Calculated properties

Cs2F6RbRh (space group R-3)
functional: hybrid DFT (HSE06)
remark: doubtful: it includes the strain energy of another functional's geometry
ΔH_mix relative to Cs3RhF6 (R-3) and Rb3RhF6 (R-3): -20.23 meV per atom